DFT results

[r2SCAN+rVV10] Ba3PBr2 (Fddd, #70): electrons per atom (filled shells, Ba 5p) = 5.9, band centre from the Fermi level (filled shells, Ba 5p) = -14.75 eV, electrons per atom (filled shells, P 3p) = 5.0, band centre from the Fermi level (filled shells, P 3p) = -2.30 eV, electrons per atom (filled shells, Br 4p) = 5.8, band centre from the Fermi level (filled shells, Br 4p) = -6.20 eV
[r²SCAN] ScMg2Pd9 (P4/mmm, #123): electrons per atom (filled shells, Sc 3d) = 1.7, band centre from the Fermi level (filled shells, Sc 3d) = -2.66 eV, electrons per atom (filled shells, Pd 4d) = 9.4, band centre from the Fermi level (filled shells, Pd 4d) = -2.62 eV
[r²SCAN] La6C3F2 (C2/m, #12): electrons per atom (filled shells, F 2p) = 5.5, band centre from the Fermi level (filled shells, F 2p) = -7.65 eV
[r²SCAN] La2MgS3 (P-3m1, #164): electrons per atom (filled shells, La 5d) = 2.1, electrons per atom (filled shells, La 4f) = 0.2, band centre from the Fermi level (filled shells, La 4f) = -2.76 eV, electrons per atom (filled shells, S 3p) = 4.8, band centre from the Fermi level (filled shells, S 3p) = -4.61 eV
[r²SCAN] NbVPd14 (P4/mmm, #123): electrons per atom (filled shells, Nb 4d) = 3.9, band centre from the Fermi level (filled shells, Nb 4d) = -3.35 eV, electrons per atom (filled shells, V 3d) = 3.6, band centre from the Fermi level (filled shells, V 3d) = -2.12 eV, electrons per atom (filled shells, Pd 4d) = 9.3, band centre from the Fermi level (filled shells, Pd 4d) = -2.78 eV
[r²SCAN] Ca6Si2NH (P21/c): electrons per atom (filled shells, Si 3p) = 4.4, band centre from the valence band top (filled shells, Si 3p) = -0.90 eV, electrons per atom (filled shells, N 2p) = 4.9, band centre from the valence band top (filled shells, N 2p) = -2.28 eV, electrons per atom (filled shells, H 1s) = 1.7, band centre from the valence band top (filled shells, H 1s) = -4.91 eV
[r²SCAN] CrCoIr2 (Amm2, #38): electrons per atom (filled shells, Cr 3d) = 5.0, band centre from the Fermi level (filled shells, Cr 3d) = -2.58 eV, electrons per atom (filled shells, Co 3d) = 7.7, band centre from the Fermi level (filled shells, Co 3d) = -2.88 eV, electrons per atom (filled shells, Ir 5d) = 7.9, band centre from the Fermi level (filled shells, Ir 5d) = -3.84 eV
[r2SCAN+U+rVV10] FeGeF4 (C2/c, #15): electrons per atom (filled shells, F 2p) = 5.7, band centre from the valence band top (filled shells, F 2p) = -5.21 eV
[r²SCAN] Zr2TcTl (P4/mmm, #123): electrons per atom (filled shells, Zr 4d) = 3.0, band centre from the Fermi level (filled shells, Zr 4d) = -2.16 eV, electrons per atom (filled shells, Tc 4d) = 6.2, band centre from the Fermi level (filled shells, Tc 4d) = -2.23 eV, electrons per atom (filled shells, Tl 6s) = 1.3, band centre from the Fermi level (filled shells, Tl 6s) = -7.35 eV
[r²SCAN] RhPd4Pt15 (P4/mmm, #123): electrons per atom (filled shells, Rh 4d) = 8.1, band centre from the Fermi level (filled shells, Rh 4d) = -2.78 eV, electrons per atom (filled shells, Pd 4d) = 9.2, band centre from the Fermi level (filled shells, Pd 4d) = -2.87 eV, electrons per atom (filled shells, Pt 5d) = 8.9, band centre from the Fermi level (filled shells, Pt 5d) = -3.36 eV
[r²SCAN] Ta4NiGe (P4/mcc, #124): electrons per atom (filled shells, Ta 5d) = 4.0, band centre from the Fermi level (filled shells, Ta 5d) = -2.32 eV, electrons per atom (filled shells, Ni 3d) = 8.6, band centre from the Fermi level (filled shells, Ni 3d) = -3.07 eV, electrons per atom (filled shells, Ge 4s) = 1.2, band centre from the Fermi level (filled shells, Ge 4s) = -10.00 eV
[r²SCAN] MoCr2MnB4 (Pmm2): electrons per atom (filled shells, B 2p) = 2.5, band centre from the Fermi level (filled shells, B 2p) = -5.23 eV
[r²SCAN] MoSi (P4/nmm, #129): electrons per atom (filled shells, Mo 4d) = 5.4, band centre from the Fermi level (filled shells, Mo 4d) = -2.79 eV, electrons per atom (filled shells, Si 3p) = 2.6, band centre from the Fermi level (filled shells, Si 3p) = -4.32 eV
[r²SCAN] LaSc2Ga6 (P6/mmm, #191): electrons per atom (filled shells, La 5d) = 2.3, band centre from the Fermi level (filled shells, La 5d) = -2.29 eV, electrons per atom (filled shells, La 4f) = 0.1, band centre from the Fermi level (filled shells, La 4f) = -1.78 eV, electrons per atom (filled shells, Sc 3d) = 1.7, band centre from the Fermi level (filled shells, Sc 3d) = -1.34 eV
[r²SCAN] Rb3Pd2O6 (R-3, #148): electrons per atom (filled shells, Rb 4p) = 5.9, band centre from the Fermi level (filled shells, Rb 4p) = -9.91 eV, electrons per atom (filled shells, Pd 4d) = 7.8, band centre from the Fermi level (filled shells, Pd 4d) = -4.03 eV, electrons per atom (filled shells, O 2p) = 4.9, band centre from the Fermi level (filled shells, O 2p) = -2.45 eV
[r2SCAN+rVV10] La6As2P3Te (C2/m, #12): electrons per atom (filled shells, La 5d) = 1.9, electrons per atom (filled shells, La 4f) = 0.2, band centre from the Fermi level (filled shells, La 4f) = -1.98 eV, electrons per atom (filled shells, As 4s) = 1.5, band centre from the Fermi level (filled shells, As 4s) = -10.11 eV, electrons per atom (filled shells, As 4p) = 3.8